1. Ir2CaO6 [Pnma]: r²SCAN elastic constant (C11) 283 GPa, elastic constant (C12) 53.3 GPa, elastic constant (C13) 142 GPa, elastic constant (C22) 374 GPa, elastic constant (C23) 75.4 GPa, elastic constant (C33) 228 GPa